DFT results

Q: What does LDA give for a two-dimensional crystal of 2H-tungsten(IV) telluride (#194) (3L)?
A: The valence band maximum below the vacuum level is 4.9 eV.

Q: What does GGA-PBE give for the (11-20) surface of Cd2Hg2SeTe3 (R3m) (4.6 Å film)?
A: The valence band maximum below the vacuum level is 5.3 eV.

Task: estimate the r²SCAN result for a (010)-oriented SnGe2N4 surface (#11) (film 8.0 angstroms in thickness).
Answer: valence band maximum below the vacuum level 6.0 eV

Q: What does PBE0@PBE give for a (110)-oriented cubic dirubidium selenide surface (film 17.2 angstroms in thickness)?
A: The valence band maximum below the vacuum level is 4.4 eV.

Q: What does GGA-PBE give for the (100) surface of BiSbSe3 (Pnma) (17.4 Å film)?
A: The valence band maximum below the vacuum level is 5.3 eV.

Q: What does RPBE give for a two-dimensional crystal of ordered HfSTe0.25Se0.75 (remark: doubtful)?
A: The valence band maximum below the vacuum level is 5.4 eV.

Task: estimate the HSE06@PBE result for a (010)-oriented ordered AlP0.5As0.25Sb0.25 surface (#8) (film 8.1 angstroms in thickness).
Answer: valence band maximum below the vacuum level 5.7 eV

Task: estimate the GGA-PBEsol result for a (010)-oriented ordered Al0.5Ga0.5P0.5As0.5 surface (#26) (film 20.4 angstroms in thickness).
Answer: valence band maximum below the vacuum level 5.2 eV